Crystal & Symmetry & Case & Method & Total-energy difference E − E_P63/m [meV atom⁻¹] \\
\hline
beta-Si3N4 & P63/m & started as P63 & PBEsol & -0.02 \\